First-principles data

RPBE on r2SCAN geometries predicts that Au diffusing by the vacancy mechanism in Mo2C in Pbcn (on the Mo site, paired with a V_Mo, axes a < c < b, rich limits from the pure elements or spontaneous vacancy formation, competing phases ignored) (remark: the same calculation in r2SCAN missed its lab check; diffusion in real samples may be far faster) has an activation energy of diffusion with equilibrium vacancies (Mo-rich) of 4.79 eV and an activation energy of diffusion with equilibrium vacancies (C-rich) of 4.52 eV.
RPBE on r2SCAN geometries gives Bi migration by the vacancy mechanism in Hf in P63/mmc (on Hf's site, paired with a vacancy of Hf) (remark: the same calculation in r2SCAN missed its lab check on differences between solutes) an activation energy of diffusion with equilibrium vacancies of 2.73 eV and an activation energy of diffusion at a fixed vacancy concentration of 0.49 eV.
RPBE on r2SCAN geometries gives Hf diffusing by the vacancy mechanism in Ta2N in P-31m (substitutional on the Ta site, paired with a Ta vacancy, chemical potentials limited by the elemental phases or spontaneous vacancy formation, competing compounds neglected) (remark: the same calculation in r2SCAN missed its lab check; diffusion in real samples may be far faster) an activation energy of diffusion with equilibrium vacancies (Ta-rich) of 5.70 eV and an activation energy of diffusion with equilibrium vacancies (N-rich) of 4.53 eV.
RPBE on r2SCAN geometries predicts that Bi migration by the vacancy mechanism in ZrN in Fm-3m (on N's site, paired with a vacancy of N, rich limits set by the pure elements or spontaneous vacancies, ignoring other compounds) (remark: the same calculation in r2SCAN missed its lab check; diffusion in real samples may be far faster) has an activation energy of diffusion with equilibrium vacancies (Zr-rich) of 2.55 eV and an activation energy of diffusion with equilibrium vacancies (N-rich) of 4.52 eV.
optB86b-vdW on r2SCAN geometries gives La diffusing by the vacancy mechanism in Ta2C in P-3m1 (substitutional on the Ta site, paired with a Ta vacancy, chemical potentials limited by the elemental phases or spontaneous vacancy formation, competing compounds neglected) (remark: the same calculation in r2SCAN missed its lab check; diffusion in real samples may be far faster) an activation energy of diffusion with equilibrium vacancies (Ta-rich) of 7.50 eV and an activation energy of diffusion with equilibrium vacancies (C-rich) of 6.51 eV.
RPBE on r2SCAN geometries gives Ca diffusing by the vacancy mechanism in Ru2Al3 in I4/mmm (substitutional on the Al site, paired with an Al vacancy, chemical potentials limited by the elemental phases or spontaneous vacancy formation, competing compounds neglected) (remark: the same calculation in r2SCAN missed its lab check; an upper bound; diffusion in real samples may be far faster) an activation energy of diffusion with equilibrium vacancies (Ru-rich) of 2.74 eV and an activation energy of diffusion with equilibrium vacancies (Al-rich) of 3.87 eV.
PBEsol on r2SCAN geometries gives Bi migration by the vacancy mechanism in TaN in P-6m2 (on N's site, paired with a vacancy of N, rich limits set by the pure elements or spontaneous vacancies, ignoring other compounds) (remark: the same calculation in r2SCAN missed its lab check; a structure wasn't relaxed in its final electronic state; diffusion in real samples may be far faster) an activation energy of diffusion with equilibrium vacancies (Ta-rich) of 6.10 eV and an activation energy of diffusion with equilibrium vacancies (N-rich) of 8.77 eV.
PBEsol on r2SCAN geometries predicts that Mn diffusing by the vacancy mechanism in MoC in P-6m2 (substitutional on the Mo site, paired with a Mo vacancy, chemical potentials limited by the elemental phases or spontaneous vacancy formation, competing compounds neglected) (remark: the same calculation in r2SCAN missed its lab check; diffusion in real samples may be far faster) has an activation energy of diffusion with equilibrium vacancies (Mo-rich) of 9.48 eV and an activation energy of diffusion with equilibrium vacancies (C-rich) of 9.03 eV.
optB86b-vdW on r2SCAN geometries predicts that Pt diffusing by the vacancy mechanism in TiSi2 in Cmcm (on the Si site, paired with a V_Si, axes a < c < b, rich limits from the pure elements or spontaneous vacancy formation, competing phases ignored) (remark: the same calculation in r2SCAN missed its lab check; diffusion in real samples may be far faster) has an activation energy of diffusion with equilibrium vacancies (Ti-rich) of 1.44 eV and an activation energy of diffusion with equilibrium vacancies (Si-rich) of 2.29 eV.
r²SCAN predicts that Fe diffusing by the vacancy mechanism in Ti2AlC in P6_3/mmc (Al-site substitutional–vacancy pair, vacancy also on the Al site) (remark: this method missed its lab check; diffusion in real samples may be far faster) has an activation energy of diffusion with equilibrium vacancies (against bulk Al) of 3.78 eV.
r²SCAN gives Nb diffusing by the vacancy mechanism in Ni3Si in Pm-3m (substitutional on the Ni site, paired with a Ni vacancy, chemical potentials limited by the elemental phases or spontaneous vacancy formation, competing compounds neglected) (remark: this method missed its lab check; an upper bound; diffusion in real samples may be far faster) an activation energy of diffusion with equilibrium vacancies (Ni-rich) of 2.28 eV and an activation energy of diffusion with equilibrium vacancies (Si-rich) of 1.70 eV.
r²SCAN gives Nb migration by the vacancy mechanism in Ti3SiC2 in P63/mmc (on Si's site, paired with a vacancy of Si) (remark: this method missed its lab check; diffusion in real samples may be far faster) an activation energy of diffusion with equilibrium vacancies (against bulk Si) of 3.23 eV.
r²SCAN predicts that Os diffusing by the vacancy mechanism in NiAl in Pm-3m (substitutional on the Ni site, paired with a Ni vacancy, chemical potentials limited by the elemental phases or spontaneous vacancy formation, competing compounds neglected) (remark: this method missed its lab check; diffusion in real samples may be far faster) has an activation energy of diffusion with equilibrium vacancies (Ni-rich) of 4.98 eV and an activation energy of diffusion with equilibrium vacancies (Al-rich) of 3.92 eV.
RPBE on r2SCAN geometries gives Sb diffusing by the vacancy mechanism in V2N in P-31m (substitutional on the V site, paired with a V vacancy, chemical potentials limited by the elemental phases or spontaneous vacancy formation, competing compounds neglected) (remark: the same calculation in r2SCAN missed its lab check; diffusion in real samples may be far faster) an activation energy of diffusion with equilibrium vacancies (V-rich) of 4.42 eV and an activation energy of diffusion with equilibrium vacancies (N-rich) of 3.15 eV.
r²SCAN predicts that K migration by the vacancy mechanism in Ta2AlC in P63/mmc (on Al's site, paired with a vacancy of Al) (remark: this method missed its lab check; diffusion in real samples may be far faster) has an activation energy of diffusion with equilibrium vacancies (against bulk Al) of 3.43 eV.
PBEsol on r2SCAN geometries predicts that Li migration by the vacancy mechanism in ZrC in Fm-3m (on Zr's site, paired with a vacancy of Zr, rich limits set by the pure elements or spontaneous vacancies, ignoring other compounds) (remark: the same calculation in r2SCAN missed its lab check; diffusion in real samples may be far faster) has an activation energy of diffusion with equilibrium vacancies (Zr-rich) of 9.42 eV and an activation energy of diffusion with equilibrium vacancies (C-rich) of 8.45 eV.
RPBE on r2SCAN geometries predicts that Ca diffusing by the vacancy mechanism in AuAl2 in Fm-3m (substitutional on the Al site, paired with an Al vacancy, chemical potentials limited by the elemental phases or spontaneous vacancy formation, competing compounds neglected) (remark: the same calculation in r2SCAN missed its lab check; may not be converged with the cell's size; diffusion in real samples may be far faster) has an activation energy of diffusion with equilibrium vacancies (Au-rich) of 1.29 eV and an activation energy of diffusion with equilibrium vacancies (Al-rich) of 1.92 eV.
r²SCAN gives La diffusing by the vacancy mechanism in W in Pm-3n (W-site substitutional–vacancy pair, vacancy also on the W site) (remark: this method missed its lab check on differences between solutes) an activation energy of diffusion with equilibrium vacancies of 5.33 eV and an activation energy of diffusion at a fixed vacancy concentration of 1.56 eV.
r²SCAN gives Cu migration by the vacancy mechanism in NbSi2 in P6222 (on Nb's site, paired with a vacancy of Nb, rich limits set by the pure elements or spontaneous vacancies, ignoring other compounds) (remark: this method missed its lab check; an upper bound; diffusion in real samples may be far faster) an activation energy of diffusion with equilibrium vacancies (Nb-rich) of 8.31 eV and an activation energy of diffusion with equilibrium vacancies (Si-rich) of 6.71 eV.
optB86b-vdW on r2SCAN geometries gives Pt migration by the vacancy mechanism in Os in P63/mmc (on Os's site, paired with a vacancy of Os) (remark: the same calculation in r2SCAN missed its lab check on differences between solutes) an activation energy of diffusion with equilibrium vacancies of 6.02 eV and an activation energy of diffusion at a fixed vacancy concentration of 2.71 eV.
r²SCAN predicts that vanadium diffusing by the vacancy mechanism in WC in P-6m2 (substitutional on the W site, paired with a W vacancy, chemical potentials limited by the elemental phases or spontaneous vacancy formation, competing compounds neglected) (remark: this method missed its lab check; diffusion in real samples may be far faster) has an activation energy of diffusion with equilibrium vacancies (W-rich) of 10.01 eV and an activation energy of diffusion with equilibrium vacancies (C-rich) of 9.55 eV.
PBEsol on r2SCAN geometries predicts that K diffusing by the vacancy mechanism in Al3Sc in Pm-3m (substitutional on the Al site, paired with an Al vacancy, chemical potentials limited by the elemental phases or spontaneous vacancy formation, competing compounds neglected) (remark: the same calculation in r2SCAN missed its lab check; diffusion in real samples may be far faster) has an activation energy of diffusion with equilibrium vacancies (Al-rich) of 2.37 eV and an activation energy of diffusion with equilibrium vacancies (Sc-rich) of 1.74 eV.
r²SCAN predicts that Bi diffusing by the vacancy mechanism in Nb in Im-3m (Nb-site substitutional–vacancy pair, vacancy also on the Nb site) (remark: this method missed its lab check on differences between solutes) has an activation energy of diffusion with equilibrium vacancies of 3.21 eV and an activation energy of diffusion at a fixed vacancy concentration of 0.42 eV.
r²SCAN predicts that Ta diffusing by the vacancy mechanism in IrSi in Pnma (Ir-site species + V_Ir pair, cell setting b < a < c, chemical-potential range cut off by elemental precipitation or spontaneous vacancies, stability against other compounds not imposed) (remark: this method missed its lab check; an upper bound; diffusion in real samples may be far faster) has an activation energy of diffusion with equilibrium vacancies (Ir-rich) of 4.97 eV and an activation energy of diffusion with equilibrium vacancies (Si-rich) of 3.50 eV.
optB86b-vdW on r2SCAN geometries predicts that Na diffusing by the vacancy mechanism in Ti2N in P4_2/mnm (substitutional on the Ti site, paired with a Ti vacancy, chemical potentials limited by the elemental phases or spontaneous vacancy formation, competing compounds neglected) (remark: the same calculation in r2SCAN missed its lab check; diffusion in real samples may be far faster) has an activation energy of diffusion with equilibrium vacancies (Ti-rich) of 5.86 eV and an activation energy of diffusion with equilibrium vacancies (N-rich) of 3.69 eV.
RPBE on r2SCAN geometries gives Mg diffusing by the vacancy mechanism in MoP in P-6m2 (substitutional on the Mo site, paired with a Mo vacancy, chemical potentials limited by the elemental phases or spontaneous vacancy formation, competing compounds neglected) (remark: the same calculation in r2SCAN missed its lab check; a structure wasn't relaxed in its final electronic state; a saddle isn't fully relaxed; diffusion in real samples may be far faster) an activation energy of diffusion with equilibrium vacancies (Mo-rich) of 5.64 eV and an activation energy of diffusion with equilibrium vacancies (P-rich) of 4.39 eV.